First-principles data

AlSnAsO6 (P-31c) by r2SCAN => ∂E_g/∂p 56.4 meV/GPa, computed band gap volume deformation potential -12.8 eV, computed dE_g^dir/d ln V -12.4 eV, modulus of hydrostatic compression 226 GPa
Bi2Sn2In3 (Immm) by r²SCAN+rVV10 => average Bader charge of In 0.16 e, average Bader charge of Sn -0.06 e, average Bader charge of Bi -0.18 e